[GGA-PBE] trigonal zinc germanium nitride [P3m1]: lowest zone-center optical phonon frequency (negative if imaginary) = 117.5 cm⁻¹
[PET-MAD-S 1.6 (machine-learned potential)] CaHgBi [F-43m]: lowest zone-center optical phonon frequency (negative if imaginary) = 80.44 cm⁻¹
[GGA-PBEsol] orthorhombic KTlAl₂H₈ [Cmmm]: lowest zone-center optical phonon frequency (negative if imaginary) = 16.27 cm⁻¹
[GGA-PBEsol] SiGe5N8 [I-4]: lowest zone-center optical phonon frequency (negative if imaginary) = 153.6 cm⁻¹, average high-frequency dielectric constant = 5.534, mean long-wavelength refractive index = 2.352, birefringence (n_e − n_o) = -0.003
[MACE-MPA-0 (machine-learned potential)] tetragonal La₂RuGaO₆ [I4/m]: lowest zone-center optical phonon frequency (negative if imaginary) = -122.3 cm⁻¹
[PET-OMAD-S (machine-learned potential)] rhombohedral PtGe₄Se₃Te₂ [R3m]: lowest zone-center optical phonon frequency (negative if imaginary) = -27.39 cm⁻¹
[SevenNet-0 (machine-learned potential)] tetragonal Pb₂PdHgO₄ [P4/mmm]: lowest zone-center optical phonon frequency (negative if imaginary) = -116.5 cm⁻¹
[SevenNet-l3i5 (machine-learned potential)] tetragonal MnFe₇N₂ [P4/mmm]: lowest zone-center optical phonon frequency (negative if imaginary) = -62.59 cm⁻¹
[PET-OMat-S+D3(BJ) (machine-learned potential)] alpha-Zr₂N₂S, (112̄0) biaxial strain, ε = -1.2%: lowest zone-center optical phonon frequency (negative if imaginary) = 159.8 cm⁻¹
[vdW-DF2] trigonal CoNiAs₂ [P3̄m1]: lowest zone-center optical phonon frequency (negative if imaginary) = 82.81 cm⁻¹
[RPBE+D3] rhombohedral ordered Sn₀.₅Si₀.₅C [R3m]: lowest zone-center optical phonon frequency (negative if imaginary) = 167.3 cm⁻¹
[DFT-LDA] tetragonal lithium gallate [P4/mmm]: lowest zone-center optical phonon frequency (negative if imaginary) = 146.5 cm⁻¹
[PET-MAD-S 1.6 (machine-learned potential)] tetragonal WIr [P4/mmm]: lowest zone-center optical phonon frequency (negative if imaginary) = 123.5 cm⁻¹
[DFT-LDA] TiSnO4 [Cmmm]: lowest zone-center optical phonon frequency (negative if imaginary) = -39.80 cm⁻¹, average high-frequency dielectric constant = 5.748, mean long-wavelength refractive index = 2.397
[GGA-PBEsol] CsKSe [F-43m]: lowest zone-center optical phonon frequency (negative if imaginary) = 85.57 cm⁻¹, average high-frequency dielectric constant = 3.530
[PET-OMAD-S (machine-learned potential)] monoclinic Hf₃ZrCN₃ [Pm]: lowest zone-center optical phonon frequency (negative if imaginary) = 124.2 cm⁻¹
[GGA-PBE] InBAs2 [P-4m2]: lowest zone-center optical phonon frequency (negative if imaginary) = 72.98 cm⁻¹
[PET-MAD-S 1.6+D3(BJ) (machine-learned potential)] rhombohedral GaAlAsSb [R3m]: lowest zone-center optical phonon frequency (negative if imaginary) = 58.11 cm⁻¹
[GFN1-xTB (tight binding)] tetragonal Al₃P₂As [I4̄m2]: lowest zone-center optical phonon frequency (negative if imaginary) = 81.66 cm⁻¹
[GGA-PBEsol] trigonal YScGaN₃ [P3m1]: lowest zone-center optical phonon frequency (negative if imaginary) = 93.45 cm⁻¹, average high-frequency dielectric constant = 9.777, mean long-wavelength refractive index = 3.127
[Stillinger-Weber (force field)] trigonal ordered Hg₀.₅Zn₀.₅S [P3m1], keeping the HgZnSe₂ lattice: lowest zone-center optical phonon frequency (negative if imaginary) = 77.93 cm⁻¹
[SevenNet-l3i5+D3(BJ) (machine-learned potential)] monoclinic Se₃Cl₂ [P2₁/c]: lowest zone-center optical phonon frequency (negative if imaginary) = 24.50 cm⁻¹
[GGA-PBE] ZnSnN2 [P3m1]: lowest zone-center optical phonon frequency (negative if imaginary) = 91.98 cm⁻¹
[GGA-PBE] trigonal ordered GaP₀.₅As₀.₅ [P3m1]: lowest zone-center optical phonon frequency (negative if imaginary) = 64.53 cm⁻¹